{"formula": "Al2 As6 In5 Sb1", "sg": "Imm2, #44", "xc": "DFT-LDA", "remark": "doubtful: it includes the strain energy of another functional's geometry", "formation energy [eV/atom]": -0.23}
{"formula": "SrMgBr4", "sg": "R-3m", "xc": "DFT (PBE)", "lowest optical phonon at the zone centre (negative if imaginary) [cm⁻¹]": -129.1, "mean electronic relative permittivity": 3.657, "long-wavelength refractive index (mean over directions)": 1.912, "birefringence (extraordinary less ordinary index)": -0.042}
{"formula": "TaNb3C4", "sg": "P-6m2", "case": "+1.6% biaxial strain in the (0001) plane", "xc": "DFT (PBE)", "mean in-plane stress, positive in tension [GPa]": 7.952}
{"formula": "RuO2", "sg": "I41/amd", "xc": "DFT-LDA", "remark": "doubtful: it includes the strain energy of another functional's geometry", "energy relative to the rutile structure [meV/atom]": 239.3}
{"formula": "rocksalt HfN", "xc": "DFT (PBE)", "density of states within about 0.2 eV of the Fermi level [states/eV per atom]": 0.314, "mean Fermi velocity [10⁵ m/s]": 10.59}
{"formula": "N4 O4 Ta3 V1", "sg": "Cm, #8", "case": "on the lattice of Ta3NbN4O4", "xc": "rSCAN", "hole mass (harmonic mean over directions) [m_e]": 1.168}
{"formula": "Ca1 Mo1 O8 Sr1 W1", "sg": "I-4, #82", "case": "+3% biaxial strain in the (001) plane", "xc": "DFT (PBE)", "calculated smallest direct gap [eV]": 3.769}
{"formula": "N2 W1 Zr1", "sg": "Pmma, #51", "xc": "PET-OMat-S (machine-learned potential)", "volume [Å³/atom]": 11.3}
{"formula": "As1 Li2 O6 Ta1", "sg": "R3, #146", "xc": "DFT (PBE)", "lowest optical phonon at the zone centre (negative if imaginary) [cm⁻¹]": 118.9}
{"formula": "Ag6ZnSi", "sg": "Pmm2", "xc": "WC", "formation energy [eV/atom]": 0.04}
{"formula": "Co1 Ni2 Sn6", "sg": "P-3m1, #164", "xc": "SevenNet-0 (machine-learned potential)", "remark": "without LO-TO splitting", "highest zone-center phonon [cm-1]": 152}
{"formula": "Si5 Sn1", "sg": "P3m1, #156", "xc": "DFT (PBEsol)", "lowest optical phonon at the zone centre (negative if imaginary) [cm⁻¹]": 65.98}